Simulation summary

[DFT-r2SCAN] Sn₅In₂Ir₅ [I4mm], Ge substitutional on In, 1/6 substitution: lattice constant a = 8.565 Å, lattice constant c = 6.465 Å, mean distance from the doped site to its 10 nearest neighbours = 2.945 Å, change in volume per atom = -0.753 %
[DFT-PBEsol] Ir₄Ag₂Ni [Cm]: volume = 14.2 Å³ per atom
[DFT-PBEsol] HfO₂ (hafnia) [P4₂/nmc], (100) slab, film thickness 5.3 Å (remark: doubtful: the cell's symmetry or starting geometry may have kept it from a lower structure): surface energy = 1.90 J/m²
[r²SCAN+rVV10+SOC] AgW₇ [Cmmm], (010) slab, film thickness 6.6 Å (remark: doubtful: it includes the strain energy of another functional's geometry): surface energy = 3.50 J/m²
[MS-B86bl] Sn₅Ag [Cmmm], (010) slab, film thickness 14.7 Å (remark: doubtful: it includes the strain energy of another functional's geometry): surface energy = 0.33 J/m²
[DFT-HSE06] h-yttrium indium oxide, Si substitutional on O (site 3 of 4), 1/18 substitution: substitution energy = 8.85 eV
[DFT-HSE06] Zn₃Mg₅O₈ [P3m1]: calculated widest gap near the Fermi level = 3.583 eV, calculated gap between filled and empty levels = 3.583 eV
[RPA@r²SCAN] GaAlIn₂O₆ [Cm]: energy of mixing from InGaO3 and InAlO3 in the Cmc21 structure = 1.874 meV/atom
[BEEF-vdW] Fe₃MnHf₄ [P4/mmm], (110) slab, film thickness 11.0 Å: calculated band gap = 0.00 eV
[MS-PBEl] AlZr₃C₂ MAX phase: density of states within about 0.4 eV of the Fermi level = 0.274 states/eV per atom
[PET-OMat-S (machine-learned potential)] Mg₄SiGe [P4/mmm]: elastic Debye temperature = 487.0 K
[DFT-r2SCAN] Ga₃In₅P₄As₄ [Cm]: lattice constant a = 27.11 Å, lattice constant b = 4.132 Å, lattice constant c = 7.152 Å